Calculated properties

MACE-MPA-0 (machine-learned potential) predicts that tetragonal TiCoC$_2$ (space group #129) has a lowest optical phonon at the zone centre (negative if imaginary) of -80.53 cm⁻¹.

DFT (PBEsol) gives monoclinic BePbPSb (space group #9) a lowest optical phonon at the zone centre (negative if imaginary) of 48.27 cm⁻¹.

MACE-MPA-0 (machine-learned potential) gives In3GaAs3Sb (space group Amm2) a lowest optical phonon at the zone centre (negative if imaginary) of 38.40 cm⁻¹.

DFT (PBEsol) predicts that trigonal FeCo$_9$Ni$_2$ (space group #156) has a lowest optical phonon at the zone centre (negative if imaginary) of 39.52 cm⁻¹.

DFT (PBEsol) predicts that hexagonal YI$_3$ (yttrium iodide) (space group #176) (with the lattice vectors of NpI$_3$) has a lowest optical phonon at the zone centre (negative if imaginary) of 52.78 cm⁻¹.

vdW-DF2 gives tetragonal ordered AlAs$_{0.8}$Sb$_{0.2}$ (space group #82) a lowest optical phonon at the zone centre (negative if imaginary) of 100.5 cm⁻¹.

PET-OMAD-S (machine-learned potential) predicts that orthorhombic RuSiO$_4$ (space group #65) has a lowest optical phonon at the zone centre (negative if imaginary) of 86.17 cm⁻¹.

DFT (PBEsol) gives tetragonal BeCu$_2$GeO$_4$ (space group #82) a lowest optical phonon at the zone centre (negative if imaginary) of -67.07 cm⁻¹.